Calculated properties

According to DFT (LDA), monoclinic SnReTe4 (tin rhenium telluride) in #10 has an electronic density of states near the Fermi level (within about 0.2 eV) of 0.499 states/eV per atom.